According to r²SCAN+rVV10, a surface O atom (bonded to 3 Al; accepting an H bond from O; 2.9 Å below the adsorbate-free surface's top heavy atom) beside intact adsorbed SiH2Cl2 on OH-terminated amorphous Al2O3 (7.2 OH nm⁻²) (coverage 0.90 per nm²) (remark: one small patch, and a learned potential made the glass; the surface is metastable, as it has a lower form; a bond of the surface opens) has a shortest O–Al bond length of 1.78 Å, a maximum O–Al bond length of 1.92 Å and an accepted H-bond length (H···acceptor, O donor) of 1.61 Å.